## PaRh3H (space group Pm-3m)
r²SCAN results
shortest Rh–H distance: 2.04 Å
shortest Pa–Rh distance: 2.88 Å

## AlCa2O5V (space group Cm)
r2SCAN+U results
∂Eg/∂p: 0.8 meV/GPa
calculated hydrostatic deformation potential of the gap (dE_g/dlnV): -0.12 eV
calculated slope of the minimum direct gap vs. ln(V/V0): 0.19 eV
d(log moment)/d(log volume): 0.16
hydrostatic bulk modulus: 144 GPa

## Sc6Co16Si7 (space group Fm-3m)
r²SCAN results
number of 3d electrons per scandium atom in filled states: 1.9
occupied Sc 3d band centre relative to EF: -2.01 eV
number of 3d electrons per cobalt atom in filled states: 7.9
occupied Co 3d band centre relative to EF: -1.96 eV
number of 3p electrons per silicon atom in filled states: 3.2
occupied Si 3p band centre relative to EF: -4.04 eV

## NiS4Se3Y8 (space group R-3m)
r²SCAN results
remark: metallic, and in good metals electrons carry most of the heat
bulk modulus divided by modulus of rigidity: 1.67
vl: 5.26 km s⁻¹
transverse sound velocity: 3.04 km s⁻¹
Debye sound velocity vD: 3.37 km s⁻¹
Debye temperature θD: 356 K
amorphous limit of the lattice thermal conductivity: 0.79 W m-1 K-1

## Ti2V2Zn (space group I4/mmm)
r²SCAN results
unscreened plasma frequency: 2.95 eV
rms Fermi velocity ⟨v_F²⟩^(1/2): 2.20 ×10⁵ m/s
resistivity–mean free path product (ρλ): 13.2 ×10⁻¹⁶ Ω m²
ωp,min: 2.02 eV
maximum plasma frequency: 3.32 eV
ρ × λ (best axis): 10.3 ×10⁻¹⁶ Ω m²

## Ge2Se6Si (space group C2/c)
r2SCAN+rVV10 results
hole eff. mass (10° from bc-plane normal): 0.97 m0
m*h,b: 1.0 m0
effective mass of holes at 10° to the c-axis: 3.5 m0

## S3SnTa (space group Pnma)
r2SCAN+rVV10 results
ε2^inter(0.5 eV): 6.6
ε2^inter(0.75 eV): 4.2
ε2^inter(1 eV): 2.0
ε2^inter(1.25 eV): 6.0
ε2^inter(1.5 eV): 12
ε2^inter(2 eV): 11

## Cr4PdV5 (space group P4/mmm)
r²SCAN results
average Bader charge of V: 0.55 e
average Bader charge of Cr: -0.42 e
average Bader charge of Pd: -1.08 e

## Al2GaRu3 (space group Cmmm)
r²SCAN results
volume: 13.3 A^3/atom

## Cl6CsHOs (space group P-1)
r2SCAN+rVV10 results
shortest H–Cl distance: 1.56 Å
shortest Os–Cl distance: 2.32 Å
shortest Cs–Cl distance: 3.52 Å

## Pr2H4S (space group R-3m)
r²SCAN results
splitting of the top two valence bands: 1.56 eV

## KO7Pu2 (space group Pm)
r2SCAN+U results
main component Vzz of the EFG tensor at K: 1.54 ×10²¹ V/m²
K quadrupolar asymmetry parameter ηQ: 0.29
K quadrupolar coupling magnitude: 2.24 MHz
K NQR frequency ν_NQR (highest line): 1.14 MHz

## CuO5PdSr2 (space group Cmc21)
HSE results
calculated energy gap: 1.39 eV

## C10H18O10Sr (space group P-1)
r2SCAN+rVV10 results
shortest H–O distance: 0.97 Å
shortest H–C distance: 1.09 Å
shortest C–O distance: 1.22 Å
shortest Sr–O distance: 2.46 Å

## Ir2MgPdY3Zn2 (space group Amm2)
r²SCAN results
Re εr at 633 nm wavelength: -5.9
imaginary permittivity ε″ at 633 nm: 18

## C8H8N2O3 (space group P-1)
r2SCAN+rVV10 results
K0: 17 GPa